First-principles data

- rhombohedral Zn4BeS3Se2 in R3m: MACE-MPA-0 (machine-learned potential) shear modulus (VRH average) 29.84 GPa, VRH Young's modulus 77.73 GPa, second-order elastic constant C11 104.7 GPa, second-order elastic constant C12 50.53 GPa, second-order elastic constant C13 36.38 GPa, second-order elastic constant C33 135.5 GPa
- YScAu2Ge2 in P3m1, -0.8% biaxial strain in the (0001) plane: PET-OMat-S (machine-learned potential) energy difference ΔE with respect to the unstrained lattice 1.760 meV atom⁻¹, avg. in-plane stress (+ = tension) -1.797 GPa
- tetragonal ZnAg2Se4 in I4_1/a, in the Ag2CdSe4 lattice: r2SCAN meta-GGA lowest Γ-point phonon frequency excluding acoustic modes (imaginary reported as negative) -40.74 1/cm
- orthorhombic Zn4STe3 in Amm2: evGW0@r2SCAN calculated band gap 1.69 eV